Simulation summary

Calculations on LaYIn [P63/mmc] with r²SCAN yield an interband contribution to ε<sub>2</sub> at 0.5 eV of 34, an interband contribution to ε<sub>2</sub> at 0.75 eV of 36, an interband contribution to ε<sub>2</sub> at 1 eV of 29, an interband contribution to ε<sub>2</sub> at 1.25 eV of 26, an interband contribution to ε<sub>2</sub> at 1.5 eV of 19 and an interband contribution to ε<sub>2</sub> at 2 eV of 19.